DFT results

Calculations on rhombohedral lithium hexachlorohafnate (Li2HfCl6) (R-3, no. 148) (uniaxially strained by -2% along [11-20]) with HSE06+D3 yield a lattice parameter a of 6.309 Å, a unit-cell edge length c of 18.00 Å, a density ρ of 3.295 g/cm^3, an average nearest-neighbour interatomic distance of 2.456 Å, a shortest bond length from Cl to its first coordination sphere of 2.435 Å and a distance from chlorine to the furthest atom in its first coordination sphere of 2.563 Å. Calculations on orthorhombic Ag1 In1 Se1 Te1 (I212121, no. 24) with HSE yield a lattice parameter a of 6.302 Å, a lattice parameter b of 6.417 Å, a unit-cell edge length c of 12.33 Å, a density ρ of 5.717 g/cm^3, an average nearest-neighbour interatomic distance of 2.688 Å and an average distance between Se and its 4 nearest neighbours of 2.667 Å.